Relaxed structures from a DFT study of these cases:
- C on O's site with added F near the interface of amorphous SiO2 on amorphous InGaZnO4
- C on O's site near the interface of amorphous SiO2 on amorphous InGaZnO4

They can include metastable forms and reference structures, such as a clean host or a free molecule. Learned potentials proposed many of the starting structures, and made any amorphous part.

A periodic cell (CFGa20In20O149Si35Zn20, charge +2, net moment 1 μB), relaxed in r2SCAN:
246
Lattice="11 0 0 0 11 0 0 0 26.3236" pbc="T T T"
O 6.88 4.521 -0.002
Si 9.336 10.057 0.122
O 4.749 10.256 0.13
O 7.64 9.935 0.185
O 6.722 1.864 0.39
O 9.773 0.521 0.505
O 1.564 7.452 0.521
Zn 8.835 2.115 0.581
O 4.65 3.724 0.59
Zn 0.461 5.769 0.562
Ga 6.305 0.129 0.743
O 2.174 2.458 0.74
O 2.103 10.376 0.824
In 5.412 5.778 0.923
O 9.552 5.988 1.003
O 6.609 7.479 1.189
O 10.017 9.003 1.188
In 8.617 7.549 1.865
Ga 0.962 8.706 1.881
Zn 3.049 3.829 1.961
In 1.964 0.965 2.208
O 9.089 3.163 2.184
O 1.115 4.691 2.159
O 6.115 10.761 2.518
Zn 4.669 9.334 2.65
O 4.339 5.37 2.693
Ga 10.744 3.563 2.809
O 2.771 8.417 2.832
O 0.053 7.445 3.085
O 0.807 10.223 3.143
O 6.071 2.786 3.178
O 3.573 10.892 3.341
O 0.537 2.002 3.365
Zn 7.921 2.388 3.466
O 3.232 2.506 3.471
Zn 3.729 6.961 3.748
O 8.205 8.464 3.696
Ga 5.593 4.454 3.767
Zn 0.901 5.86 3.822
O 7.056 5.582 3.896
Zn 7.455 10.21 3.856
In 5.098 1.16 4.032
O 8.615 0.739 4.244
O 5.196 8.201 4.24
Ga 2.318 9.783 4.151
O 10.414 4.497 4.438
In 10.708 0.529 4.597
In 10.013 8.07 4.774
Zn 6.87 7.342 4.856
O 2.457 6.114 4.962
Ga 2.64 2.156 5.188
In 8.435 4.849 5.301
O 6.251 10.849 5.326
O 1.828 0.516 5.44
O 4.841 4.544 5.445
O 7.345 3.052 5.609
O 2.769 8.971 5.717
O 10.688 9.745 5.691
O 8.67 6.865 5.886
O 4.332 1.819 5.994
Zn 5.086 9.276 5.957
Zn 10.92 3.506 6.127
O 0.251 6.977 6.159
O 10.154 1.709 6.316
O 1.895 3.5 6.265
Ga 3.209 4.921 6.265
In 7.933 1.094 6.36
Ga 1.977 7.483 6.495
Ga 5.69 3.443 6.751
O 6.186 7.839 6.902
O 9.523 4.551 7.159
In 2.188 10.449 7.264
O 3.227 6.412 7.424
Ga 10.036 6.385 7.438
O 8.271 10.184 7.403
Zn 10.14 10.06 7.473
O 4.35 10.093 7.642
O 6.263 1.789 7.695
O 6.649 4.821 7.701
Ga 4.663 0.909 7.769
O 4.036 3.94 7.82
Ga 7.514 8.579 7.933
Zn 5.267 6.43 8.006
O 1.65 8.578 8.167
Zn 10.532 1.672 8.305
O 2.916 1.254 8.411
O 0.494 10.978 8.396
O 8.611 2.031 8.505
Ga 2.561 3.073 8.468
Ga 8.082 3.885 8.498
O 8.83 7.364 8.551
O 0.457 6.04 8.72
O 0.752 3.123 8.898
In 2.279 7 9.409
Ga 7.018 1.37 9.548
O 4.531 7.471 9.589
Ga 10.949 4.57 9.7
O 9.13 4.808 9.74
O 6.957 9.057 9.656
O 5.245 0.626 9.771
In 4.863 9.511 9.825
O 6.849 3.198 9.998
Zn 0.94 9.685 9.97
Ga 8.53 6.501 10.22
O 3.26 3.13 10.351
Zn 5.078 3.637 10.56
O 10.313 10.535 10.644
O 2.91 10.099 10.697
In 3.008 1.116 10.777
O 3.105 5.773 10.835
O 5.866 5.485 11.023
In 8.48 9.643 10.962
O 7.835 0.785 11.147
O 1.393 8.136 11.138
O 0.5 5.05 11.384
C 7.09 5.724 11.408
O 9.338 7.65 11.365
O 9.778 2.783 11.479
Ga 4.506 6.724 11.499
Zn 2.31 4.242 11.646
Ga 10.43 1.064 11.669
O 1.192 1.626 11.846
In 7.782 2.988 11.92
O 4.702 8.495 12.108
O 5.671 2.794 12.434
In 0.14 7.001 12.358
F 7.039 6.457 12.605
In 2.642 9.067 12.739
O 3.554 1.206 12.837
Zn 10.757 3.94 12.792
O 7.514 9.406 12.806
O 9.83 0.126 13.24
Zn 7.826 0.358 13.305
O 4.295 5.771 13.276
O 5.878 0.202 13.444
Si 5.029 1.582 13.402
O 2.145 4.316 13.576
O 10.057 5.631 13.628
O 1.983 7.077 13.598
Ga 5.718 9.251 13.567
Zn 8.493 8.027 13.733
O 10.377 8.513 13.694
O 1.283 10.387 13.766
In 1.72 1.633 13.93
O 8.142 2.242 13.943
Si 2.809 5.752 14.004
Si 10.721 10.036 14.094
O 10.798 2.636 14.188
O 3.99 9.372 14.485
In 5.108 4.236 14.629
O 6.592 8.046 14.723
O 4.867 2.284 14.832
Si 9.371 2.618 14.977
O 6.588 5.352 15.199
Si 9.7 5.552 15.212
O 9.057 4.112 15.527
O 8.648 6.794 15.501
O 3.321 5.636 15.578
O 10.255 10.2 15.635
Si 6.98 6.802 15.685
O 2.11 1.98 15.848
O 0.015 5.721 16.127
Si 4.014 9.741 16.091
O 9.499 1.637 16.24
O 5.319 10.668 16.269
O 2.702 10.522 16.603
O 7.813 10.738 16.6
Si 9.39 0.085 16.677
O 4.454 3.874 16.978
O 4.247 8.431 16.994
Si 2.418 1.058 17.112
Si 3.431 5.144 17.144
O 6.536 7.091 17.199
Si 6.427 0.232 17.284
O 6.268 1.851 17.369
O 1.956 4.807 17.677
Si 0.475 5.499 17.659
Si 4.94 2.604 17.924
Si 5.149 7.483 17.941
O 3.716 1.567 17.963
O 4.202 6.173 18.108
O 1.201 1.093 18.163
O 9.932 10.803 18.158
O 0.582 6.983 18.29
O 10.44 4.58 18.488
O 6.286 10.64 18.781
Si 10.898 0.767 19.037
O 10.001 2.087 19.315
O 5.63 8.15 19.333
O 5.31 3.208 19.371
O 2.566 8.13 19.65
Si 1.118 7.402 19.748
Si 10.263 3.603 19.777
Si 5.762 9.663 19.952
O 0.333 0.061 20.41
O 3.091 4.057 20.428
O 4.25 10.004 20.428
O 0.103 8.43 20.471
O 0.617 3.552 20.642
O 1.294 6.062 20.623
Si 4.672 3.904 20.673
O 9.061 4.144 20.736
O 5.24 5.409 20.877
Si 3.266 8.834 20.945
Si 1.735 4.592 21.104
Si 0.549 9.751 21.317
O 6.665 9.779 21.277
O 4.017 7.672 21.805
O 2.09 9.547 21.787
O 4.954 3.022 21.993
Si 4.988 6.418 22.117
Si 8.797 3.953 22.32
O 6.455 6.954 22.487
O 7.52 3.009 22.562
O 1.896 4.667 22.703
O 10.707 9.902 22.66
Si 6.665 10.356 22.815
O 5.996 0.829 22.875
O 8.875 8.032 22.883
Si 6.071 2.425 22.995
O 10.15 3.4 23.009
O 8.515 5.387 23.099
O 8.231 10.585 23.187
O 4.349 5.531 23.344
Si 7.836 6.873 23.275
Si 9.381 9.487 23.432
Si 2.901 5.017 23.905
O 5.969 9.365 23.865
O 5.736 2.885 24.518
Si 10.572 3.393 24.58
O 2.34 6.306 24.73
O 0.736 2.302 24.834
O 2.96 3.657 24.804
O 7.574 6.926 24.887
O 9.731 9.435 25.003
O 3.001 0.877 25.148
O 2.85 9.047 25.079
O 10.907 4.883 25.18
O 9.132 3.128 25.323
Si 2.247 2.322 25.439
In 8.711 5.229 25.629
In 6.16 8.438 25.649
Si 2.756 7.534 25.702
Si 3.16 10.428 25.91
Si 5.943 3.186 26.09
O 4.308 7.233 26.178

A periodic cell (CFGa20In20O149Si35Zn20, net moment 1 μB), relaxed in r2SCAN:
246
Lattice="11 0 0 0 11 0 0 0 26.3236" pbc="T T T"
Si 9.318 10.065 0.107
O 4.75 10.277 0.067
O 7.625 9.956 0.172
O 9.766 0.539 0.427
O 6.723 1.877 0.395
O 1.547 7.467 0.511
Zn 8.835 2.131 0.612
O 4.645 3.738 0.573
Zn 0.453 5.774 0.586
Ga 6.283 0.144 0.726
O 2.167 2.49 0.73
O 2.096 10.418 0.803
In 5.407 5.786 0.925
O 9.546 6.011 0.989
O 6.643 7.459 1.156
O 9.999 9.029 1.183
In 8.636 7.556 1.903
Ga 0.924 8.709 1.898
Zn 2.995 3.872 1.975
In 1.899 0.992 2.196
O 9.037 3.216 2.184
O 1.066 4.721 2.187
O 6.065 10.771 2.488
O 4.298 5.396 2.667
Zn 4.627 9.363 2.685
Ga 10.689 3.6 2.847
O 2.719 8.445 2.82
O 6.005 2.827 3.141
O 10.965 7.462 3.075
O 0.744 10.236 3.132
O 0.447 2.003 3.316
O 3.52 10.921 3.307
O 3.145 2.531 3.442
Zn 7.864 2.465 3.488
Zn 3.672 6.983 3.738
O 8.169 8.534 3.674
Ga 5.552 4.493 3.763
O 7.012 5.615 3.891
Zn 0.803 5.896 3.907
Zn 7.406 10.271 3.864
In 5.04 1.195 3.994
Ga 2.26 9.833 4.142
O 8.569 0.796 4.229
O 5.147 8.208 4.237
O 10.361 4.518 4.475
In 10.654 0.588 4.651
In 9.97 8.167 4.782
O 2.43 6.126 4.932
Zn 6.835 7.391 4.861
Ga 2.574 2.212 5.175
O 6.16 10.878 5.272
O 1.775 0.557 5.384
O 4.767 4.565 5.425
In 8.391 4.92 5.352
O 7.303 3.105 5.537
O 2.695 9 5.688
O 8.6 6.94 5.836
O 10.637 9.812 5.756
O 4.284 1.898 5.914
Zn 5.021 9.309 5.954
O 0.216 6.974 6.072
O 10.123 1.837 6.3
O 1.873 3.561 6.274
Zn 10.878 3.631 6.278
Ga 3.176 4.979 6.287
In 7.931 1.201 6.355
Ga 1.922 7.515 6.488
Ga 5.64 3.471 6.692
O 6.201 7.927 6.917
O 9.469 4.731 7.219
In 2.01 10.476 7.237
O 3.118 6.422 7.424
O 8.212 10.44 7.41
Ga 10.013 6.581 7.466
O 6.153 1.819 7.617
O 6.6 4.868 7.589
Zn 10.077 9.76 7.628
O 4.252 10.148 7.567
Ga 4.515 0.968 7.668
O 4.003 3.902 7.889
Ga 7.524 8.791 7.867
O 1.545 8.601 8.12
O 2.748 1.266 8.187
Zn 10.375 1.633 8.319
Zn 5.524 6.623 8.269
O 9.218 8.067 8.267
O 8.5 2.196 8.446
Ga 2.394 3.033 8.448
O 0.33 10.969 8.448
Ga 7.971 4.003 8.53
O 0.406 6.102 8.707
O 0.559 3.211 8.775
Ga 6.829 1.491 9.429
In 2.245 6.993 9.38
O 4.274 7.694 9.499
Ga 10.786 4.662 9.639
O 6.843 9.109 9.568
O 5.035 0.734 9.681
In 4.764 9.643 9.735
Zn 4.852 4.138 9.794
O 8.954 4.984 9.766
O 6.649 3.327 9.945
Zn 0.924 9.71 10.004
O 3.142 3.057 10.242
O 6.176 6.129 10.225
O 3.436 5.582 10.549
O 2.834 10.148 10.741
O 10.297 10.41 10.832
O 7.677 0.72 10.872
Ga 7.889 5.962 10.944
In 8.367 9.643 10.873
In 3.15 1.154 10.978
O 1.35 8.04 11.072
O 0.505 5.001 11.309
Ga 4.727 6.76 11.261
O 9.696 2.61 11.476
Zn 2.351 4.288 11.517
O 8.946 7.38 11.525
Ga 10.522 0.97 11.819
O 1.239 1.656 11.943
In 7.65 2.661 11.883
O 4.746 8.488 12.063
O 5.608 2.355 12.284
In 0.102 6.935 12.327
C 7.352 4.888 12.534
Zn 10.631 3.869 12.66
In 2.677 8.962 12.726
O 7.507 9.481 12.765
O 3.535 0.987 13.073
O 4.465 5.761 13.078
O 9.867 0.072 13.381
O 2.107 6.912 13.414
Si 5.04 1.455 13.521
O 2.381 4.188 13.452
F 7.95 5.654 13.532
Zn 8.46 7.931 13.485
Ga 5.735 9.161 13.568
O 5.898 0.09 13.736
Zn 7.867 0.198 13.693
O 10.348 5.527 13.72
O 10.331 8.411 13.658
O 1.311 10.174 13.736
Si 3.02 5.657 13.903
In 1.869 1.999 13.985
O 8.168 2.104 14.033
In 5.736 4.219 14.002
O 10.826 2.641 14.142
Si 10.774 9.903 14.115
O 6.73 7.833 14.511
O 4.045 9.177 14.534
O 4.963 2.481 14.751
Si 9.436 2.543 14.984
Si 9.799 5.474 15.256
O 9.104 4.035 15.527
O 3.36 5.623 15.492
O 6.3 5.359 15.578
O 8.707 6.638 15.627
Si 7.046 6.747 15.712
O 10.319 10.035 15.68
O 2.081 2.018 15.963
Si 4.017 9.667 16.1
O 9.67 1.544 16.229
O 0.105 5.635 16.172
O 5.34 10.567 16.309
O 2.709 10.512 16.506
O 7.862 10.738 16.498
Si 9.465 10.997 16.655
O 4.41 3.736 17.034
Si 3.582 5.104 17.023
Si 2.444 1.004 17.132
O 6.641 7.423 17.123
O 4.175 8.438 17.123
Si 6.478 0.163 17.262
O 6.29 1.767 17.384
O 2.111 4.902 17.692
Si 0.601 5.475 17.681
Si 4.948 2.521 17.929
Si 5.228 7.495 17.909
O 3.762 1.424 18.001
O 4.438 6.095 17.982
O 1.242 0.947 18.211
O 9.916 10.74 18.176
O 0.577 6.969 18.315
O 10.591 4.519 18.519
O 6.421 10.533 18.755
Si 10.904 0.692 19.046
O 10.048 2.042 19.311
O 5.343 3.091 19.402
O 5.671 8.075 19.368
O 2.593 8.092 19.647
Si 10.33 3.55 19.784
Si 1.151 7.359 19.758
Si 5.831 9.601 19.93
O 0.282 0.005 20.449
O 3.109 3.973 20.437
O 4.314 9.972 20.387
O 0.151 8.37 20.529
O 1.337 6.002 20.605
O 0.645 3.481 20.71
Si 4.693 3.837 20.661
O 9.105 4.101 20.715
O 5.235 5.355 20.864
Si 3.316 8.817 20.911
Si 1.77 4.54 21.11
Si 0.591 9.71 21.344
O 6.713 9.757 21.268
O 4.039 7.651 21.793
O 2.154 9.562 21.753
O 4.965 2.994 22.013
Si 5.007 6.389 22.085
Si 8.818 3.941 22.299
O 6.48 6.932 22.424
O 7.538 3.003 22.549
O 1.931 4.672 22.705
O 10.791 9.831 22.72
Si 6.724 10.342 22.797
O 6.048 0.81 22.883
O 8.892 8.019 22.855
Si 6.097 2.409 22.999
O 10.156 3.396 23.019
O 8.535 5.383 23.053
O 8.299 10.581 23.139
Si 7.847 6.861 23.237
O 4.383 5.536 23.345
Si 9.415 9.458 23.426
O 6.048 9.338 23.846
Si 2.93 5.033 23.905
O 5.759 2.873 24.518
Si 10.574 3.411 24.589
O 2.364 6.324 24.722
O 0.746 2.325 24.825
O 2.979 3.675 24.802
O 7.569 6.909 24.844
O 9.7 9.391 25.006
O 3 0.902 25.126
O 2.835 9.065 25.073
O 10.911 4.904 25.177
O 9.14 3.144 25.34
Si 2.255 2.347 25.436
In 8.707 5.243 25.63
In 6.177 8.438 25.649
Si 2.751 7.555 25.706
Si 3.152 10.454 25.896
Si 5.944 3.196 26.09
O 4.304 7.261 26.19
O 6.878 4.533 26.311

A periodic cell (CFGa20In20O149Si35Zn20, charge +1), relaxed in r2SCAN:
246
Lattice="11 0 0 0 11 0 0 0 26.3236" pbc="T T T"
Si 9.324 10.069 0.118
O 4.75 10.274 0.118
O 7.629 9.947 0.185
O 6.715 1.878 0.386
O 9.758 0.539 0.471
O 1.555 7.465 0.522
Zn 8.825 2.136 0.606
O 4.644 3.74 0.585
Zn 0.454 5.776 0.571
Ga 6.3 0.145 0.745
O 2.179 2.472 0.741
O 2.105 10.399 0.821
In 5.412 5.789 0.93
O 9.544 6.004 0.993
O 6.618 7.482 1.182
O 10.011 9.027 1.191
In 8.625 7.563 1.874
Ga 0.958 8.713 1.896
Zn 3.037 3.846 1.972
In 1.964 0.978 2.214
O 9.074 3.171 2.213
O 1.101 4.7 2.163
O 6.117 10.772 2.517
O 4.338 5.377 2.698
Zn 4.67 9.35 2.661
Ga 10.737 3.565 2.828
O 2.762 8.434 2.83
O 0.033 7.45 3.082
O 0.808 10.235 3.143
O 6.064 2.794 3.175
O 3.574 10.908 3.34
O 0.523 1.996 3.354
Zn 7.919 2.405 3.523
O 3.216 2.528 3.484
Zn 3.721 6.978 3.745
O 8.206 8.482 3.694
Ga 5.589 4.459 3.776
Zn 0.873 5.866 3.846
O 7.052 5.581 3.91
Zn 7.457 10.226 3.87
In 5.104 1.169 4.04
O 5.197 8.205 4.223
Ga 2.315 9.802 4.161
O 8.624 0.74 4.271
O 10.43 4.485 4.463
In 10.716 0.539 4.624
In 10.008 8.084 4.787
O 2.458 6.11 4.945
Zn 6.872 7.352 4.856
Ga 2.664 2.165 5.212
In 8.441 4.861 5.323
O 6.243 10.854 5.32
O 1.848 0.527 5.441
O 4.84 4.535 5.464
O 7.363 3.044 5.587
O 2.79 8.967 5.705
O 10.755 9.736 5.691
O 8.662 6.881 5.874
O 4.357 1.854 5.996
Zn 5.077 9.298 5.951
O 0.249 6.951 6.14
Zn 10.935 3.517 6.192
O 10.18 1.717 6.334
O 1.947 3.513 6.327
Ga 3.221 4.947 6.256
In 7.956 1.095 6.406
Ga 1.968 7.493 6.498
Ga 5.72 3.423 6.74
O 6.198 7.86 6.864
O 9.525 4.564 7.155
O 8.318 10.147 7.323
In 2.203 10.448 7.277
O 3.24 6.407 7.407
Ga 10.051 6.386 7.464
Zn 10.181 9.996 7.488
O 4.355 10.107 7.637
O 6.272 1.784 7.693
O 6.657 4.816 7.692
Ga 4.67 0.916 7.807
O 4.106 3.926 7.94
Ga 7.529 8.585 7.916
Zn 5.239 6.547 7.987
O 1.632 8.565 8.117
O 2.905 1.264 8.367
Zn 10.507 1.635 8.352
O 0.502 10.964 8.4
O 8.601 2.027 8.508
Ga 2.517 3.065 8.457
Ga 8.075 3.878 8.541
O 8.85 7.389 8.54
O 0.494 6.029 8.7
O 0.703 3.133 8.855
In 2.262 7.048 9.428
O 4.484 7.542 9.548
Ga 6.997 1.415 9.64
O 6.95 9.057 9.62
Ga 10.952 4.583 9.707
O 9.144 4.852 9.709
O 5.211 0.655 9.78
Zn 4.989 3.99 9.887
In 4.87 9.547 9.875
O 6.787 3.228 9.971
Zn 0.947 9.774 10.044
Ga 8.445 6.523 10.229
O 3.235 3.164 10.307
O 10.309 10.588 10.65
O 2.884 10.165 10.699
In 3.038 1.185 10.823
O 3.148 5.784 10.778
O 5.813 5.505 10.945
In 8.486 9.631 10.951
O 7.827 0.684 11.102
O 1.389 8.165 11.129
O 9.353 7.664 11.326
O 0.529 5.058 11.381
C 7.095 5.624 11.422
O 9.646 2.812 11.459
Ga 4.543 6.745 11.493
Ga 10.36 1.132 11.67
Zn 2.366 4.277 11.655
O 1.151 1.692 11.843
In 7.694 3.476 11.986
O 4.689 8.547 12.073
In 0.125 7.02 12.352
O 5.651 2.838 12.608
F 6.974 6.509 12.569
Zn 10.705 3.931 12.723
In 2.631 9.098 12.749
O 7.495 9.432 12.792
O 3.529 1.182 12.877
Zn 7.776 0.5 13.149
O 9.793 0.174 13.238
O 4.302 5.87 13.273
O 5.863 0.221 13.487
Si 4.99 1.586 13.49
O 2.225 4.339 13.579
O 10.053 5.636 13.611
O 1.966 7.101 13.577
Ga 5.721 9.28 13.555
Zn 8.448 8.036 13.705
O 10.338 8.541 13.664
O 1.246 10.41 13.743
In 1.688 1.671 13.93
O 8.121 2.33 13.894
Si 2.825 5.801 14.018
Si 10.679 10.066 14.066
O 10.779 2.687 14.168
In 5.174 4.192 14.364
O 3.978 9.381 14.479
O 6.54 8.039 14.705
O 4.733 2.295 14.908
Si 9.34 2.65 14.942
O 6.504 5.331 15.226
Si 9.68 5.567 15.191
O 9.042 4.135 15.532
O 8.6 6.791 15.451
O 3.281 5.734 15.592
O 10.234 10.21 15.618
Si 6.929 6.789 15.653
O 1.978 1.965 15.878
O 10.982 5.763 16.12
Si 4 9.75 16.083
O 9.471 1.653 16.198
O 5.301 10.678 16.272
Si 9.369 0.106 16.646
O 2.684 10.526 16.591
O 7.795 10.749 16.606
O 4.417 3.899 16.992
O 4.234 8.449 16.998
Si 2.391 1.056 17.115
Si 3.427 5.176 17.118
O 6.526 7.104 17.18
Si 6.411 0.254 17.275
O 6.255 1.871 17.358
Si 0.464 5.524 17.641
O 1.944 4.845 17.667
O 3.705 1.569 17.932
Si 4.914 2.627 17.889
Si 5.143 7.492 17.927
O 4.19 6.194 18.114
O 9.92 10.83 18.13
O 1.224 1.062 18.229
O 0.553 7.005 18.29
O 10.434 4.602 18.484
O 6.276 10.665 18.781
Si 10.877 0.77 19.036
O 9.995 2.106 19.302
O 5.628 8.164 19.322
O 5.291 3.191 19.362
O 2.546 8.156 19.636
Si 1.108 7.413 19.74
Si 10.255 3.62 19.763
Si 5.756 9.676 19.937
O 0.25 0.061 20.43
O 3.077 4.045 20.439
O 4.245 10.017 20.423
O 0.091 8.426 20.484
O 0.599 3.571 20.647
O 1.305 6.075 20.615
Si 4.662 3.898 20.656
O 9.053 4.152 20.733
O 5.221 5.408 20.862
Si 3.254 8.851 20.928
Si 1.726 4.603 21.1
Si 0.529 9.755 21.321
O 6.657 9.788 21.269
O 3.999 7.681 21.788
O 2.081 9.575 21.768
O 4.954 3.03 21.987
Si 4.969 6.424 22.094
Si 8.791 3.958 22.315
O 6.44 6.957 22.465
O 7.519 3.009 22.562
O 1.878 4.687 22.703
O 10.716 9.88 22.686
Si 6.663 10.361 22.806
O 5.994 0.835 22.88
O 8.858 8.033 22.874
Si 6.066 2.432 22.991
O 10.14 3.409 23.017
O 8.5 5.391 23.093
O 8.233 10.588 23.173
O 4.336 5.546 23.331
Si 7.815 6.877 23.261
Si 9.37 9.482 23.431
Si 2.89 5.034 23.899
O 5.975 9.367 23.858
O 5.73 2.898 24.513
Si 10.566 3.408 24.587
O 2.339 6.322 24.733
O 0.733 2.319 24.84
O 2.954 3.674 24.798
O 7.551 6.93 24.873
O 9.703 9.42 25.006
O 2.998 0.894 25.141
O 2.847 9.061 25.082
O 10.903 4.901 25.178
O 9.131 3.144 25.34
Si 2.246 2.339 25.441
In 8.703 5.247 25.621
Si 2.751 7.548 25.707
In 6.156 8.45 25.651
Si 3.158 10.446 25.908
Si 5.937 3.2 26.085
O 4.302 7.247 26.189
O 6.876 4.534 26.317

A periodic cell (CFGa20In20O149Si35Zn20, charge +1), relaxed in r2SCAN:
246
Lattice="11 0 0 0 11 0 0 0 26.3236" pbc="T T T"
O 6.863 4.554 0.078
Si 9.294 10.086 0.086
O 4.696 10.312 0.127
O 7.598 9.975 0.157
O 9.735 0.565 0.392
O 6.684 1.906 0.402
Zn 0.447 5.81 0.538
O 1.534 7.5 0.523
Zn 8.821 2.16 0.576
O 4.596 3.784 0.572
Ga 6.262 0.168 0.724
O 2.125 2.518 0.715
O 2.045 10.422 0.832
In 5.38 5.828 0.94
O 9.55 6.064 0.982
O 6.613 7.507 1.172
O 9.985 9.074 1.183
In 8.62 7.592 1.896
Ga 0.932 8.77 1.881
Zn 3.019 3.886 1.963
O 9.085 3.281 2.119
In 1.944 1.033 2.2
O 1.111 4.777 2.151
O 6.098 10.81 2.5
O 4.33 5.433 2.71
Zn 4.669 9.394 2.67
Ga 10.729 3.655 2.801
O 2.758 8.477 2.82
O 0.007 7.531 3.092
O 6.031 2.877 3.161
O 0.757 10.255 3.192
O 0.485 2.06 3.291
O 3.56 10.954 3.325
O 3.187 2.539 3.433
Zn 7.899 2.568 3.427
O 8.182 8.557 3.673
Ga 5.611 4.547 3.788
Zn 0.885 5.959 3.832
Zn 3.718 7.027 3.755
Zn 7.507 10.336 3.81
O 7.066 5.677 3.91
In 5.095 1.227 4.025
Ga 2.314 9.849 4.131
O 8.6 0.913 4.16
O 5.176 8.269 4.263
O 10.396 4.62 4.411
In 10.683 0.642 4.605
In 10.006 8.234 4.783
Zn 6.89 7.446 4.862
O 2.455 6.186 4.963
Ga 2.596 2.205 5.165
O 6.304 10.929 5.285
O 1.756 0.566 5.429
In 8.458 4.975 5.369
O 4.843 4.596 5.456
O 7.372 3.191 5.557
O 2.694 9.071 5.713
O 10.104 10.004 5.766
O 4.268 1.823 5.947
O 8.688 6.97 5.873
Zn 5.142 9.382 5.943
O 1.878 3.606 6.14
O 0.285 7.186 6.147
O 10.206 1.929 6.228
Zn 10.937 3.726 6.152
In 8.01 1.235 6.281
Ga 3.202 4.953 6.27
Ga 2.038 7.546 6.493
Ga 5.702 3.524 6.757
O 6.288 7.972 6.902
O 9.598 4.793 7.258
In 2.162 10.543 7.282
O 3.271 6.46 7.397
Ga 10.072 6.679 7.472
O 6.251 1.88 7.576
O 4.346 10.143 7.573
Ga 4.67 0.957 7.741
O 6.668 4.891 7.703
Zn 10.005 9.965 7.692
O 4.016 3.955 7.806
O 7.972 10.667 7.838
Zn 5.442 6.513 8.042
Ga 7.537 8.802 7.968
Zn 10.615 1.774 8.204
O 9.29 8.21 8.246
O 1.779 8.652 8.219
O 8.704 2.171 8.346
O 0.422 0.026 8.407
O 2.925 1.27 8.433
Ga 2.65 3.083 8.637
Ga 8.059 3.928 8.555
O 0.478 6.209 8.765
O 0.815 3.258 8.914
Ga 7.218 1.098 9.203
In 2.44 6.978 9.385
O 4.579 7.505 9.533
Ga 10.894 4.715 9.605
O 5.323 0.588 9.652
O 6.945 8.835 9.715
O 9.06 4.817 9.847
In 4.917 9.521 9.775
O 6.953 3.018 9.92
Zn 1.082 9.588 9.911
O 3.457 3.069 10.418
Zn 5.309 3.81 10.532
O 3.375 5.682 10.722
O 7.906 0.43 10.835
O 6.297 5.597 10.828
O 3.023 10.076 10.784
O 10.483 10.151 10.832
In 3.253 1.081 10.946
In 8.545 9.324 10.947
O 1.523 8.01 11.094
Ga 8.135 5.775 11.158
O 9.225 7.275 11.305
O 9.876 2.348 11.363
O 0.495 4.957 11.4
Ga 4.855 6.621 11.391
Zn 2.436 4.3 11.571
In 7.866 2.351 11.714
Ga 10.686 0.715 11.751
O 1.333 1.562 11.996
In 0.155 6.944 12.199
O 4.86 8.37 12.152
O 5.872 2.62 12.314
Zn 10.846 3.546 12.491
In 2.778 8.815 12.751
O 7.627 9.313 12.877
O 3.725 1.248 13.032
C 8.171 5.081 13.071
O 4.569 5.585 13.169
F 7.414 6.525 13.228
O 2.149 6.78 13.409
O 10.008 10.945 13.366
O 6.023 0.166 13.544
Si 5.243 1.607 13.506
O 2.389 4.114 13.491
Zn 7.997 0.102 13.597
Ga 5.806 9.189 13.624
O 9.412 5.316 13.693
O 10.401 8.235 13.711
O 1.396 10.002 13.798
O 8.312 2.023 13.897
Si 3.101 5.553 13.944
In 1.975 2.015 14.007
In 6.201 4.296 14.08
Zn 8.524 8.049 14.059
Si 10.858 9.757 14.146
O 10.875 2.808 14.222
O 4.093 9.251 14.52
O 5.314 2.564 14.776
Si 9.47 2.462 14.969
O 6.732 8.206 15.008
Si 9.449 5.287 15.42
O 3.301 5.616 15.54
O 6.095 5.567 15.64
O 8.886 3.813 15.718
O 10.21 9.841 15.656
O 8.533 6.567 15.796
O 2.18 1.995 15.965
O 10.916 5.507 16.025
Si 6.889 6.882 15.961
O 9.781 1.381 16.11
Si 4.059 9.698 16.102
O 5.335 10.676 16.264
O 2.725 10.486 16.551
O 7.851 10.738 16.585
Si 9.463 10.892 16.651
O 4.393 3.746 17.095
Si 3.504 5.078 17.055
O 4.266 8.454 17.094
Si 2.481 0.988 17.162
Si 6.45 0.183 17.303
O 6.307 1.788 17.471
O 6.608 7.291 17.483
O 1.982 4.803 17.591
Si 0.5 5.432 17.564
O 3.783 1.411 18.043
Si 4.948 2.534 17.991
O 4.226 6.123 18.07
Si 5.106 7.475 18.069
O 1.247 0.98 18.197
O 0.55 6.947 18.155
O 9.978 10.688 18.15
O 10.465 4.538 18.438
O 6.293 10.489 18.76
Si 10.905 0.705 19.018
O 10.02 2.047 19.225
O 5.318 3.105 19.462
O 5.461 8.099 19.523
Si 1.074 7.378 19.626
O 2.515 8.131 19.574
Si 10.259 3.559 19.722
Si 5.686 9.651 19.997
O 0.257 0.037 20.43
O 3.057 4.017 20.428
O 0.049 8.395 20.364
O 4.17 10.032 20.446
O 1.254 6.032 20.494
O 0.585 3.527 20.633
Si 4.635 3.867 20.696
O 9.031 4.075 20.663
O 5.191 5.382 20.877
Si 3.2 8.812 20.895
Si 1.698 4.592 21.061
Si 0.475 9.687 21.273
O 6.593 9.839 21.309
O 2.008 9.484 21.746
O 3.905 7.64 21.781
O 4.883 3.032 22.056
Si 4.917 6.419 22.089
Si 8.748 3.947 22.254
O 7.476 2.997 22.513
O 6.369 6.994 22.454
O 10.644 9.818 22.624
O 1.842 4.756 22.659
O 8.785 8.028 22.856
Si 6.617 10.386 22.852
O 5.953 0.856 22.966
Si 6.035 2.456 23.025
O 10.098 3.43 22.978
O 8.438 5.395 22.973
Si 7.756 6.856 23.225
O 8.194 10.592 23.197
O 4.302 5.552 23.34
Si 9.317 9.462 23.418
Si 2.845 5.056 23.882
O 5.924 9.376 23.881
O 5.747 2.972 24.536
Si 10.509 3.435 24.552
O 2.302 6.336 24.739
O 0.672 2.343 24.815
O 2.898 3.682 24.756
O 7.504 6.883 24.841
O 9.674 9.397 24.988
O 2.932 0.909 25.139
O 2.805 9.086 25.086
O 10.852 4.923 25.155
O 9.067 3.175 25.294
Si 2.184 2.361 25.42
In 8.669 5.263 25.657
Si 2.724 7.571 25.704
In 6.146 8.448 25.651
Si 3.108 10.469 25.916
Si 5.914 3.238 26.119
O 4.278 7.273 26.178
